Computed values

hexagonal tantalum diboride (P6/mmm), vacancy-mediated migration of copper, occupying the Ta lattice site, associated with a missing Ta atom | optB86b-vdW on r2SCAN geometries (remark: not checked against measurements; activation energies built on it missed their lab check) | Em in the (001) plane: 5.17 eV | upper bound on the barrier to 3D long-range migration, Em: 7.97 eV | energy of the highest solute–vacancy exchange transition state above the lowest-energy solute–vacancy pair: 5.17 eV
MnP-type nickel monosilicide, V_{Ni}-mediated W_{Ni} diffusion, path: the lowest for long-range travel along one line | DFT (r2SCAN) (remark: not checked against measurements) | migration barrier: 2.18 eV
Si adatom on the mixed Rh/Si-terminated RhSi(101) surface (MnP structure), outermost atoms shifted to the lowest-energy configuration found without enlarging the as-cut cell | DFT (r2SCAN) (remark: this method missed its lab check on pure metals' adatoms) | energy barrier to migration parallel to [010]: 0.36 eV | diffusion activation energy Q = E_f + Em along [010], stoichiometric crystal at 300 °C: 1.36 eV | diffusion barrier along [010] measured from the lowest-energy metastable state on the pathway: 0.10 eV
the Pd vacancy on Pd/Si-terminated Fe2P-type Pd2Si(11-21), top atoms shifted to the lowest form found in the cut's own cell | DFT (r2SCAN) (remark: this method missed its lab check on pure metals' adatoms; the crystal distorts easily, so it may depend on the cell; the path runs obliquely to this direction) | energy barrier to migration parallel to [11-2]: 1.00 eV | diffusion activation energy Q = E_f + Em along [11-2], stoichiometric crystal at 300 °C: 1.67 eV | migration barrier across [11-2]: 1.00 eV | activation energy Q for diffusion transverse to [11-2], formation plus migration, at exact stoichiometry and 300 °C: 1.67 eV
Co vacancy on Si-terminated fluorite CoSi2(111), ideal bulk truncation, energetically most favorable termination | DFT-PBEsol (remark: the same calculation in r2SCAN missed its lab check on pure metals' adatoms; the saddle point is unconfirmed; this ideal face wouldn't be stable in equilibrium) | migration barrier: 1.35 eV
cubic platinum dialuminide (Fm-3m), Pt–vacancy pair on the Al sublattice | DFT (r2SCAN) (remark: this method missed its lab check on diffusion in compounds; its lowest form is 2 × Al vacancy plus Pt interstitial; a lower path may exist) | migration barrier: 1.65 eV | activation energy for diffusion (formation + migration), stoichiometric crystal at 300 °C: 5.61 eV | migration barrier relative to the lowest metastable state along the path: 0.89 eV
the Si vacancy on Si-terminated C40 VSi2(10-11), top atoms shifted to the lowest form found in the cut's own cell | RPBE (remark: the same calculation in r2SCAN missed its lab check on pure metals' adatoms; uses lower magnetic states in which it wasn't relaxed; this form of the face wouldn't be stable in equilibrium; the path runs obliquely to this direction) | energy barrier to migration parallel to [010]: 1.09 eV | diffusion activation energy Q = E_f + Em along [010], stoichiometric crystal at 300 °C: 1.49 eV | migration barrier across [010]: 1.09 eV | activation energy Q for diffusion transverse to [010], formation plus migration, at exact stoichiometry and 300 °C: 1.49 eV
diffusion of the Si self-interstitial in bulk B20 CoSi | rev-vdW-DF2 (remark: the same calculation in r2SCAN missed its lab check; the defect's lowest form includes an antisite, and might come apart) | migration energy: 0.73 eV
diffusion of the interstitial H along the Σ5 (310)[001] symmetric tilt grain boundary in diamond-cubic Si, charge state -1 | DFT (r2SCAN) (remark: not checked against measurements; no finite-size charge correction) | [001] migration barrier: 0.52 eV | [1-30] migration barrier: 0.88 eV | excess migration barrier over bulk for the easiest direction: 0.11 eV
polar orthorhombic hafnium oxide (Pca21), argon interstitial migration, path: the lowest for long-range travel along one line, charge 0 | hybrid DFT (HSE06) (remark: not checked against measurements) | migration barrier: 1.56 eV | pressure derivative of the migration barrier, dE_m/dP: 0.5 Å³ | ∂Em/∂ε_biax in the (001) plane, tensile strain positive: 92 meV/% | strain derivative of the migration barrier for uniaxial stress along [100] (tensile strain positive): 66 meV/%
β-gallium oxide (C2/m), palladium interstitial migration, path: the lowest for long-range travel along one line, charge +2 | hybrid DFT (HSE06) (remark: not checked against measurements) | migration barrier: 1.07 eV
C (Fd-3m), Ga migration by the interstitial mechanism, path: the lowest for long-range travel along one line, charge +1 | DFT (r2SCAN) | migration barrier: 3.56 eV